{"compound": "S4SnTi", "space_group": "P-3m1, no. 164", "system": "lattice fixed to that of HfSnS4", "method": "optB88-vdW", "calculated lowest direct bandgap [eV]": 0.407}